DFT results

At the PBE0-D3(BJ)//ωB97X-D3(BJ) level, gaseous Si(SiH3)2 (name: bis(silyl)silicon) shows a vertical ionization energy of 8.48 eV and an IP_ad of 7.73 eV.
At the CCSD(T)//ωB97X-D3(BJ) level, gaseous In(OAc) (name: (acetato)indium) (remark: not checked against measurements) shows a vertical ionization energy of 9.06 eV, an IP_ad of 8.85 eV, an EA_v of 0.15 eV, an EA_ad of 0.20 eV and an E(neutral) − E(anion) at the anion's equilibrium geometry of 0.39 eV.
At the PBE0-D3(BJ)//ωB97X-D3(BJ) level, gaseous InH2(OSiMe3) (name: dihydrido(trimethylsiloxo)indium) (remark: not checked against measurements) shows a vertical ionization energy of 9.28 eV, an IP_ad of 8.48 eV, an EA_v of 0.29 eV, an EA_ad of 0.90 eV and an E(neutral) − E(anion) at the anion's equilibrium geometry of 1.84 eV.
At the PBE0-D3(BJ)//ωB97X-D3(BJ) level, gaseous CuH2 (name: copper dihydride) (remark: not checked against measurements) shows a vertical ionization energy of 9.85 eV and an E(neutral) − E(anion) at the anion's equilibrium geometry of 2.61 eV.
At the B2GP-PLYP-D3(BJ)//ωB97X-D3(BJ) level, gaseous Cr(OH) (name: hydroxochromium) (remark: not checked against measurements) shows a vertical ionization energy of 7.56 eV, an IP_ad of 7.47 eV, an EA_v of 0.67 eV, an EA_ad of 0.70 eV and an E(neutral) − E(anion) at the anion's equilibrium geometry of 0.73 eV.
According to r2SCAN-D4//ωB97X-D3(BJ), gaseous MoMe(CO)2 (name: dicarbonyl(methyl)molybdenum) (remark: not checked against measurements) has a vertical ionization energy of 7.50 eV, an IP_ad of 7.29 eV and an EA_v of 1.22 eV.
According to B2GP-PLYP-D3(BJ)//ωB97X-D3(BJ), gaseous WCp2H2 (name: bis(cyclopentadienyl)dihydridotungsten) (remark: not checked against measurements) has a vertical ionization energy of 6.29 eV and an IP_ad of 6.15 eV.
According to CCSD(T)//ωB97X-D3(BJ), gaseous dmp (name: 3-dimethylaminopropyl radical) (remark: not checked against measurements) has a vertical ionization energy of 8.09 eV, an adiabatic IE with rearrangement upon ionization of 4.92 eV and an E(neutral) − E(anion) at the anion's equilibrium geometry of 0.48 eV.